DFT results

| Formula | System | Method | Mean Bader charge of the H bonded to it (before the kick) [e] | Mean Bader charge of the Mo bonded to it (before the kick) [e] |
|---|---|---|---|---|
| initially bare Mo(110), then modified (added H: 14.3 per nm²) | recoil ejection of MoH from the surface, kick along the outward normal to the group MoH as a whole with ligands that it shared with its neighbours, which has 10 Mo-Mo, 2 Mo-H and 2 H-Mo bonds to the surface and whose Mo lies 1.08 Å below the highest atom, 0.84 nm² cell at 0 K | DFT (r2SCAN) | -0.41 | 0.24 |